Computed values

| crystal | space group | case | method | remark | result |
|---|---|---|---|---|---|
| single-layer MoS2 with an amorphous SiO2 overlayer | - | Mo atom (bonded to 5 S at 2.36 to 2.37 Å; 2.4 Å from the defect's centre; 2.9 Å into the monolayer MoS2 from the other interface) at an S vacancy (charge +1; spin moment 1 μB; 1.5 Å into the monolayer MoS2 from the interface) in a stack | r²SCAN ΔSCF on HSE06+D3(BJ) geometries | atoms' shifts narrowly missed their lab check; one small model of the interface; the mean of any spin-split line; includes a wider rearrangement of the stack; atoms move off their sites; includes a move of the unpaired electrons, which photoemission may not show | Mo 3d core-level shift relative to the same atom in the defect-free structure 0.29 eV |
| molybdenite (molybdenum(IV) sulfide) | P6_3/mmc, no. 194 | Ti-for-Mo substitution, 2H polytype, at the measured lattice, charge 0, atom: Mo with 6 S at 2.39 to 2.40 Å, 3.2 Å from the defect | PBEsol ΔSCF on r²SCAN geometries | such values missed their lab check, which had only other elements | Mo 3d core-electron binding energy shift (ΔCEBE) relative to the pristine lattice -0.31 eV |